First-principles data

Q: What does r2SCAN give for trigonal Ba1 Ge1 O6 Te1 in #149?
A: The shear modulus G is 49 GPa and the Young's modulus (Y) is 128 GPa.

Task: estimate the r2SCAN result for Ni2GaGe in P21.
Answer: shear modulus G 54 GPa and Young's modulus (Y) 146 GPa